First-principles data

Q: What does r2SCAN+rVV10 on rev-vdW-DF2 geometries give for an ordered monolayer of the thiol C8H18S (R-SH → RS* + H*, R = octyl, H* on a surface anion) on bare monoclinic HfO2(-111) (4.58 molecules per nm², 2 per cell) (remark: this kind of calculation missed its lab check; such changes were mostly too negative; protons moved, so the layer isn't quite the equation's product)?
A: The work function change upon coating (vacuum level shift, no band bending) is -0.68 eV.